When pyrite-type GeN2 (Pa-3) (-1% biaxial strain in the (001) plane) is calculated with PBEsol, the mean atomic volume is 8.4 Å3/atom.
We ran AM05 on Zn₅In₂Se₈ (I4̄m2) (remark: doubtful: it includes the strain energy of another functional's geometry) and found that its E_form is -0.58 eV per atom.
We ran r2SCAN on In₃Al₂N₄Sb (R3m) (pressurized to 1.5 GPa) and found that its mean atomic volume is 16.4 Å3/atom.
When Pb₃Zn₃S₂Se₄ (Cm) is calculated with LDA, the average electron effective mass is 0.43 m0.
When Zr₄Ti₂WBi (Amm2) is calculated with r2SCAN, the average DOS within approximately ±0.2 eV of the Fermi level is 0.768 states/eV per atom.
When Ba₆Mn₂N₆O (R3̄) is calculated with r2SCAN, the E_form is -1.10 eV per atom.
When Sc₆WO₁₂ (R3̄) (-2% axial strain in the [11̄00] direction) is calculated with PBEsol, the hole effective mass mh* harmonically averaged over directions is 1.117 m0, the total energy per atom referenced to zero strain is 2.565 meV atom⁻¹ and the applied uniaxial stress (σ > 0 for tension) is -3.466 GPa.
We ran CHGNet 0.3.0 (machine-learned potential) on Sr2La2ZnW2O12 (R-3) and found that its lowest optical phonon frequency at Γ (imaginary shown as negative) is 66.52 cm-1.
When CaSi₄O₄ (I4₁/amd) is calculated with MACE-MPA-0 (machine-learned potential) (remark: without LO-TO splitting), the top zone-centre optical mode is 1154 cm-1.
We ran PET-OMat-S (machine-learned potential) on Ni₂CoAuSe₈ (C2/m) and found that its E_form is -0.19 eV per atom.
When UIrSb (F4̄3m) is calculated with HSE06, the E_form is -0.79 eV per atom.
When ZnIn₂GeO₆ (R3) (-2.4% axial strain in the [0001] direction) is calculated with HSE06, the lattice constant a is 5.295 Å, the c lattice constant is 13.66 Å, the mass per unit volume is 6.962 g/cm3, the ⟨dNN⟩ is 1.958 Å, the shortest In nearest-neighbour distance is 2.106 Å and the largest In–ligand distance in the first coordination shell is 2.243 Å.
We ran r2SCAN-L on P₄Se₂S₃ (C2/c) (remark: doubtful) and found that its k (589 nm) is 0.960.
We ran OFR2 on NiAu₂CuIn₂ (P3m1) and found that its average DOS within approximately ±0.2 eV of the Fermi level is 0.310 states/eV per atom.
When Ni₂RhAl₃ (P3m1) is calculated with PBEsol, the E_form is -0.32 eV per atom.
When Sc2MnTeO8 (Cmmm) (spins ferromagnetic) is calculated with PBEsol+SOC, the maximum local spin moment is 2.740 μB and the maximum absolute local orbital moment is 0.027 μB.